MgAg2Cu [I4/mmm, tetragonal], +2.4% (110) biaxial strain by HSE06 → lowest zone-center optical phonon frequency (negative if imaginary) 77.77 cm^-1
Cs2PtS2 [Immm, orthorhombic] by r2SCAN+SOC (remark: doubtful) → electron effective mass 1.03 m_0